DFT results

## Y5Co2Bi (space group I4/mcm, #140)
DFT-PBEsol results
volume: 24 A^3/atom

## PbSn2GeTe4 (space group R3m, #160), (01-18) facet
r²SCAN+rVV10 results
E_surf: 0.3 J m⁻²